Simulation summary

Task: estimate the PET-OMat-S (machine-learned potential) result for SnTi2Sr2BaO9 [P3m1] ((11-20) in-plane biaxial strain of +3%).
Answer: strain energy 16.63 meV/atom and average in-plane normal stress (+ tensile, − compressive) 6.204 GPa

Q: What does MACE-MPA-0 (machine-learned potential) give for ordered Mg0.5Zn0.5O [P3m1] ((11-20) in-plane biaxial strain of +2%)?
A: The strain energy is 5.483 meV/atom and the average in-plane normal stress (+ tensile, − compressive) is 3.605 GPa.

Task: estimate the DFT (PBE) result for PdPtRb4F12 [R-3m] ((0001) in-plane biaxial strain of -2.4%).
Answer: strain energy 2.076 meV/atom and average in-plane normal stress (+ tensile, − compressive) -0.700 GPa

Task: estimate the PET-OMAD-S (machine-learned potential) result for In2Al2N3P [Pmm2] (+3% uniaxial strain along [100]).
Answer: strain energy 5.987 meV/atom and applied uniaxial stress (σ > 0 for tension) 4.250 GPa

Q: What does DFT (PBE) give for GaLi3K2O4 [P21/c] ((001) in-plane biaxial strain of -1.6%)?
A: The strain energy is 2.598 meV/atom and the average in-plane normal stress (+ tensile, − compressive) is -1.855 GPa.

Task: estimate the MACE-MPA-0 (machine-learned potential) result for fluorite CdF2 [Fm-3m] (-2.4% biaxial strain in the (001) plane).
Answer: strain energy 8.128 meV/atom and average in-plane normal stress (+ tensile, − compressive) -3.973 GPa

Q: What does rigid-ion Morse (force field) give for ordered Ge0.25Si0.75O2 [C2/m] ((010) in-plane biaxial strain of +2.25%)?
A: The strain energy is 10.20 meV/atom and the average in-plane normal stress (+ tensile, − compressive) is 7.927 GPa.

Q: What does PET-OMAD-S (machine-learned potential) give for AlIn2PSb2 [Cm] ((001) in-plane biaxial strain of -0.8%)?
A: The strain energy is 0.895 meV/atom and the average in-plane normal stress (+ tensile, − compressive) is -0.623 GPa.